crystal & symmetry & system & functional & remark & result \\
\hline
monoclinic La$_{3}$ScZrN$_{5}$ & P2/m & - & DFT (r2SCAN) & - & crystallographic density D$_{x}$ 6.72 g/cm^3; cohesive energy (E$_{coh}$) 6.20 eV atom⁻¹; electronic DOS g(E$_{F}$) 0.164 per eV per atom \\
tetragonal ZnAl$_{2}$GeAs$_{4}$ & I$\bar{4}$2m & - & HSE06 with spin-orbit coupling & - & calculated bandgap energy 1.5 eV \\
monoclinic Na$_{5}$Ta$_{12}$N$_{20}$ & C2/m & (51$\bar{3}$) face & DFT (r2SCAN) & - & surface energy per unit area 1.0 J/m^2 \\
HgCdGeS4 & Pc & (110) surface & r2SCAN+rVV10 & - & electron affinity (semilocal DFT) 4.35 eV; ionization potential (semilocal DFT) 6.38 eV \\
cubic Sr$_{2}$P$_{7}$Br & P2$_{1}$3 & - & DD-r2SCANH with spin-orbit coupling & - & smallest vertical gap relative to the band gap E$_{g}$, both from DD-r2SCANH 0.03 eV \\
zinc-blende AlP & F$\bar{4}$3m & - & the Wannier-Mott model (on r2SCAN's masses and permittivity) & by the Wannier-Mott model & calculated E$_{b}$ of the optical-gap exciton 0.03 eV \\
trigonal HfW$_{7}$N$_{12}$ & P$\bar{3}$1m & (11$\bar{2}$3) face & DFT (r2SCAN) & - & surface energy per unit area 2.2 J/m^2 \\
LiCuCdGeSe2S2 & Pmn21 & - & r2SCAN+rVV10 & - & magnetization M 0.0 μB per atom \\